Cu4Al9Sb3O22F2 [#2], non-spin-polarized by r²SCAN+rVV10 → computed band gap 1.9 eV
MgZn2Se3 [Imm2] by hybrid DFT (HSE06) → computed band gap 2.8 eV
RbNdTc2O6 [R3] by DFT (r2SCAN) (remark: 4f levels left out) → computed band gap 1.4 eV
copper(II) pyrophosphate [#63] by hybrid DFT (HSE06) → computed band gap 4.2 eV
GeN [#156] by DFT (r2SCAN) → computed band gap 2.1 eV
Lu2Fe3Ru [#194] by DFT-PBEsol → computed band gap 0.0 eV
Li4HgS3 [#12] by HSEsol → computed band gap 3.8 eV
ZrN2O5 [#2] by HSE06+D3 → computed band gap 4.5 eV
MgVCrCuZnSn [#1] by DFT (r2SCAN) → computed band gap 0.0 eV
Bi2O3 [P42] by r²SCANh → computed band gap 3.7 eV; vs measured: Bi2O3 (phase not stated): band gap 2.8 eV (n-type electrode)
LaLu2N3 [P-3m1] by DFT (r2SCAN) → computed band gap 0.3 eV
GeTaO4 [#52] by DFT (r2SCAN) → computed band gap 2.8 eV
La6Gd2O11 [Pm] by hybrid DFT (HSE06) → computed band gap 1.5 eV
GeSe3S [P-1] by r²SCAN+rVV10 → computed band gap 1.3 eV
Rh4CdZn4 [#107] by hybrid DFT (HSE06) → computed band gap 0.0 eV
Nb7O17 [#15] by DFT (r2SCAN) → computed band gap 0.0 eV
Tc(NH3)2O(OH)2 [C2] by hybrid DFT (HSE06) → computed band gap 2.5 eV
MnPdGe2 [#12] by DFT (r2SCAN) → computed band gap 0.0 eV
CuFe5O8 [#216] by r²SCAN+U → computed band gap 0.2 eV
Y2MoO5 [Immm] by DFT (r2SCAN) → computed band gap 0.0 eV
Ti2Cr3Ge4 [Pnma] by DFT (r2SCAN) → computed band gap 0.0 eV
Ta2VN5 [P-1] by DFT (r2SCAN) → computed band gap 1.1 eV
Cs3RuO2 [P42/mnm] by r²SCANh → computed band gap 1.4 eV
Co3Ni4Pt [#47] by DFT (r2SCAN) → computed band gap 0.0 eV
BaMgCo2N2 [#132] by DFT (r2SCAN) → computed band gap 0.6 eV
NiSnO3 [R-3] by r²SCANh → computed band gap 3.1 eV
antiperovskite Ca3BiN [Pm-3m] by DFT (r2SCAN) → computed band gap 0.7 eV
SrSn2Se5 [Cmcm] by DFT (r2SCAN) → computed band gap 0.3 eV
Nb3TeI6Br [#156] by rev-vdW-DF2 → computed band gap 0.4 eV
Mg2OF2 [#166] by hybrid DFT (HSE06) → computed band gap 7.1 eV
FeZrO4 [#14] by r²SCAN+U → computed band gap 1.2 eV
SmBe2ScS5 [#38] by r²SCAN+rVV10 (remark: 4f levels left out) → computed band gap 0.0 eV